Computed values

PET-OMat-S (machine-learned potential) run on Heusler ZrNi2Ga finished: formation energy = -0.54 eV/atom
optB88-vdW run on In4AlAsSb4 in R3m (remark: doubtful: it includes the strain energy of another functional's geometry) finished: formation energy = -0.13 eV/atom
GGA-PBEsol run on stannite Cu2CdSiTe4 in I-42m finished: theoretical band gap = 0.39 eV
PET-MAD-S 1.6 (machine-learned potential) run on YCu2Si in P63/mmc (remark: without LO-TO splitting) finished: highest zone-center phonon = 325 cm-1